1. indium(I) selenide (In2Se) (C2/m, #12), +2.4% (100) biaxial strain: mTASK density of states within about 0.2 eV of the Fermi energy 0.061 states/eV per atom
2. AuSnSb (F-43m): MS2 (remark: doubtful) density of states within about 0.2 eV of the Fermi energy 0.332 states/eV per atom